Simulation summary

compound & symmetry & case & theory & remark & result & measured \\
\hline
MoCu8 & I4/mmm & - & HISS & - & calculated bandgap 0.00 eV & - \\
Co3PtCu4 & P2/m & +1.6% biaxial strain in the (001) plane & r2SCAN & - & magnetization M 0.73 μB/atom & - \\
Ti3CrC4 & Cmmm, orthorhombic & - & OFR2 & doubtful: it includes the strain energy of another functional's geometry & heat of formation -0.76 eV/atom & - \\
EuCu2Ga2 & P4/nmm, tetragonal & - & HSE06 & - & density of states N(E) averaged over approximately EF ± 0.2 eV 0.440 states/eV per atom; spin polarization around the Fermi energy -1.05 %; highest spin magnetic moment among all atomic sites 6.968 μ_B & - \\
Ti2TaIr & P4/mmm, tetragonal & - & PBEsol & - & heat of formation -0.50 eV/atom & - \\
PuTl3 & Pm-3m & +1.5% biaxial strain in the (111) plane & PBEsol & - & cell length a 4.718 Å; density 13.56 g/cm3; ⟨dNN⟩ 3.309 Å; shortest Tl–neighbor distance in the first coordination shell 3.309 Å; longest Tl bond length in the first coordination shell 3.362 Å; out-of-plane strain normal to (111) -0.917 % & unstrained PuTl3 (disordered Mg type, P63/mmc): density 12.4 g/cm³ (from X-ray cell) \\
MoFe2Pt3 & P4/mmm & - & EAM (force field) & - & compression modulus 202 GPa & - \\
In3GaAl6As6Sb4 & C2 & - & sX-LDA & - & calculated bandgap 1.00 eV & - \\
C14H14N4O6 & P-1, triclinic & 4.5 GPa & LDA & - & electron effective mass m* 2.60 m₀ & - \\
Li3SbO4 & I4/mmm & - & SevenNet-0 (machine-learned potential) & - & softest optical mode frequency at q = 0 (negative if unstable) -132.1 cm⁻¹ & - \\
C5H5BO4 & P21/c & -2.4% biaxial strain in the (001) plane & r2SCAN+D3(BJ)-ATM & - & reciprocal of the direction-averaged inverse hole effective mass 2.226 m₀; strain energy 1.251 meV per atom; half-trace of the in-plane stress tensor (compression negative) -0.956 GPa & - \\
YBiO4 & I4_1/amd, tetragonal & - & r2SCAN & - & electron effective mass m* 0.29 m₀ & - \\
Ta2W9Mo & P-3m1, trigonal & - & PBEsol & - & V/N 15.9 Å³/atom & - \\
Hf3Co & Cmcm, orthorhombic & - & PBEsol & - & V/N 18.5 Å³/atom & - \\
Au6InSb & I4/mmm, tetragonal & - & PBEsol & - & V/N 18.7 Å³/atom & - \\
Mo2Ru3 & P3m1, trigonal & 12 GPa & MACE-MPA-0 (machine-learned potential) & - & V/N 14.1 Å³/atom & - \\
LaFeSi3 & I4mm, tetragonal & uniaxially strained by -4.5% along [110], zero transverse strain & SCAN & - & calculated bandgap 0.00 eV & - \\
Ni2In3 & P-3m1, trigonal & uniaxially strained by +1.5% along [11-20], zero transverse strain & r2SCAN & - & density of states N(E) averaged over approximately EF ± 0.2 eV 0.323 states/eV per atom; strain energy 2.050 meV per atom; uniaxial stress (tension positive) 2.462 GPa & - \\
Tl4MnSnF12 & R-3m & +1% biaxial strain in the (0001) plane, other dimensions held & MACE-MPA-0 (machine-learned potential) & - & strain energy 0.565 meV per atom; half-trace of the in-plane stress tensor (compression negative) 0.433 GPa & - \\
In2Se (indium(I) selenide) & P-3m1, trigonal & - & PBEsol & - & V/N 26.2 Å³/atom & - \\
K2O (potassium monoxide) & Pnma, orthorhombic & - & LAK & - & median energy of optical transitions 7.333 eV & - \\
Au2ZnSiS3Se & Cm & - & PBEsol & doubtful: it relaxed to a cell whose proportions differ from the given one's by over 8% & electron effective mass m* 0.44 m₀ & - \\
ε-iron monosilicide & - & - & HSE06 & doubtful: two programs disagree under PBEsol & k (589 nm) 0.352 & - \\
ScRhCoSi2 & C2, monoclinic & - & r2SCAN & - & V/N 14.5 Å³/atom & - \\